DFT results

With r2SCAN+rVV10, we obtain for Ta(NMe2)5 adsorbed on bare Cu2O(111) (coverage 0.81 × 10¹⁴ cm⁻², molecular state) a largest change in C–N bond distance upon adsorption of 0.041 Å.